First-principles data

Q: What does PET-OMat-S (machine-learned potential) give for RbLiSe2 in P63/mmc?
A: The lowest ω_opt(Γ) (< 0 if imaginary) is -126.3 cm-1.